Calculations on the (100) surface of BeSe (space group F-43m) (18.1 Å slab, with a stepped cut in a cell of 5.17 × 5.17 Å) with r²SCAN (remark: may depend on the slab's thickness; may be a surface state) yield an ionization potential (IP) of the highest occupied state of 6.00 eV.